First-principles data

Sr2CaIn2As4 (C2/m) / PBEsol / bulk modulus 44 GPa